DFT results

When one NH3 molecule in OSG (SiCOH) with one methyl group per Si atom (modeled as Si22C22O33H66) (at one supercell's bottleneck, with a closest H–H contact of 2.10 Å and its centre 1.51 Å from the nearest atom of the empty host) is calculated with transition-state theory on r2SCAN+rVV10 (remark: not checked against measurements; the glass is a bond-switching model; one of the path's saddles is unconfirmed, so the barrier may be too low; uncertain by an order of magnitude or more; a real film may be far more permeable), the log10 permeability coefficient (mol m⁻¹ s⁻¹ Pa⁻¹) for that cell at 25 °C, dilute gas is -14.5, the log10 permeability coefficient (mol m⁻¹ s⁻¹ Pa⁻¹) for that cell at 200 °C, dilute gas is -14.3 and the log10 permeability coefficient (mol m⁻¹ s⁻¹ Pa⁻¹) for that cell at 400 °C, dilute gas is -14.1. We ran RPBE//r2SCAN+rVV10 on O/Ru(10-10) with 17.4 O atoms nm⁻² adsorbed on the originally clean surface (0.92 nm^2 surface supercell) (remark: a rebuilt layer, which a real surface needn't reach; r2SCAN+rVV10 missed its lab check on level shifts; r2SCAN+rVV10's magnetism here may be an artefact) and found that its electronic work function is 5.71 eV and its Φ(modified) − Φ(unmodified) is 1.15 eV.